Computed values

We ran HSE06-D3(BJ)//r2SCAN+rVV10 on the reaction Ga(NH3)* + 3 F* → Ga vacancy + GaF3(NH3)(g) at a top Ga atom (originally bonded to 5 F) on GaF3 (amorphous) (1.39 nm² cell) (remark: not checked against measurements; one site of one small amorphous model) and found that its desorption energy of the etch product is 2.68 eV.